1. Co in Fm-3m, kink in the A step (close-packed, with a square microfacet) on the (111) surface, unreconstructed, from the vicinal (9 7 13) surface with kinks 6.1 Å apart and terraces 8.2 Å wide, for the Co atom with 8 neighbours within 2.94 Å: DFT-PBEsol displacement u⊥ from the bulk lattice site (normal to the vicinal plane, positive outwards) -0.08 Å, average bond length change relative to bulk -1.4 %, centroid of the occupied d-projected DOS with respect to EF -2.01 eV, on-site magnetic moment m 1.73 Bohr magnetons